Simulation summary

| compound | symmetry | case | measured | functional | result |
|---|---|---|---|---|---|
| (100)-oriented monoclinic Sr4LaPt2 surface | C2/c | - | - | DFT-r2SCAN | vacuum work function 2.50 eV |
| orthorhombic Pd12P2H5 | Pmm2 | - | - | DFT-r2SCAN | modulus of rigidity 39 GPa; Young's modulus E 107 GPa |
| orthorhombic silver indium diselenide | Pmc2_1 | - | AgInSe2 (I-42d): formation enthalpy -241.8 kJ/mol, or -0.6265 eV/atom | r²SCAN+rVV10 | formation energy from the elements -0.49 eV atom⁻¹ |
| cubic Rb2GeCl6 | Fm-3m | - | - | DFT-HSE06 | calculated bandgap energy 3.26 eV |
| cubic Sc3GaN | Pm-3m | - | - | DFT-r2SCAN | λ × mean-squared phonon energy from r2SCAN (SOC correction included, if any) 231 meV²; α²F-weighted log-average phonon energy from r2SCAN, including any correction for SOC 29.2 meV |
| (102)-oriented tetragonal Cd3ZnS4 surface | I-42m | - | - | DFT-r2SCAN | VBM depth below vacuum 6.27 eV |
| tetragonal Y3Pd7Au2 | I4/mmm | - | - | DFT-r2SCAN | volume 17.6 Å3/atom |
| (010)-oriented triclinic Ga4Te3Se3 surface | P1 | - | - | r²SCAN+rVV10 | specific surface energy 0.45 J/m2 |
| monoclinic ScVCoB6 | P2/m | - | - | DFT-r2SCAN | volume 8.3 Å3/atom |
| trigonal NaLa2BiTeSe | P-3m1 | wavelength: 248 | - | DFT-HSE06 | index of refraction at λ = 248 nm (HSE06) 2.45; birefringence Δn (λ = 248 nm, HSE06 bands) 0.255 |
| tetragonal K8Na6Cu30Au15 | P4/mmm | wavelength: 633, thickness: 10 | - | DFT-r2SCAN | reflectance contrast between polarisations at 633 nm 0 points; a* − b* 11 |
| BeSeO4 | I-4 | temperature: 300, mass of: Se, mass: 16.0 | - | Boltzmann equation in r²SCAN+rVV10, with Se's mass set to 16 | Tr(κ_ph)/3 at T = 300 K from the phonon Boltzmann equation at the r2SCAN level, with one atomic species assigned a different mass 18.73 W/(m·K); lattice thermal conductivity along the most conductive direction at 300 K (BTE, r2SCAN, atomic mass of one element changed) 19.33 W/(m·K); κ_lat along the lowest-conductivity axis (T = 300 K, BTE, r²SCAN, mass of one atomic species changed) 17.53 W/(m·K); r2SCAN-BTE phonon thermal conductivity anisotropy factor (highest/lowest direction) at 300 K after changing the atomic mass of one element 1.10; κ_lat (avg., isotopically pure, 300 K, r2SCAN-BTE, mass of one element modified) 18.78 W/(m·K); average phonon linewidth-to-frequency ratio at 300 K from the r2SCAN Boltzmann transport equation with the mass of one element modified 1.01 % |
| monoclinic CdZn2O3 | Cc | - | - | r²SCAN with the gap of HSE06, with independent particles | thin-film extinction coefficient (k) at λ = 193 nm 0.40; film refractive index at 193 nm 1.93 |
| orthorhombic CaSbS2F | Pca2_1 | - | - | r²SCAN+rVV10 | magnetization M 0.00 μ_B/atom |
| trigonal Nb4C3O2 | P-3m1 | - | - | DFT-r2SCAN | volume 11.8 Å3/atom |
| cubic Lu5Zr3Co16 | P-43m | - | - | DFT-r2SCAN | modulus of rigidity 37 GPa; Young's modulus E 101 GPa |
| rhombohedral Ti3Mn4FeCo4Ge4 | R3m | - | - | DFT-r2SCAN | calculated bandgap energy 0.00 eV |
| ThSn2O6 | C2/m | - | - | DFT-HSE06 | volume 14.4 Å3/atom |
| Mg2As2Te2Se3 | P-3m1 | temperature: 600, bands: hse06, carriers: electrons, doping: 19 | - | strained cells' levels (r²SCAN, without spin-orbit coupling) | deformation potential Ξ of the conduction band 3.7 eV |
| monoclinic potassium tetratitanate | C2/c | - | - | r²SCAN+U | incompressibility 75 GPa |
| (11-1)-oriented monoclinic LaYIn2Bi4 surface | Pm | - | - | r²SCAN+rVV10 | specific surface energy 0.72 J/m2 |
| GeAs | Pbam | temperature: 300 | - | DFT-r2SCAN | lattice contribution to the c-axis thermal conductivity at 300 K from Boltzmann transport theory at the r2SCAN level 33.45 W/(m·K) |
| tetragonal Fe3CoNi4 | P4/mmm | - | - | DFT-r2SCAN | maximum local magnetic moment 3.04 Bohr magnetons; μ_0M_s 1.75 T; magnitude of the spin polarization at the Fermi level 55 %; energy advantage of parallel spin alignment over the best alternative arrangement 54 meV per magnetic atom |
| cubic Mg6HfS8 | Fm-3m | - | - | DFT-HSE06 | calculated bandgap energy 3.38 eV |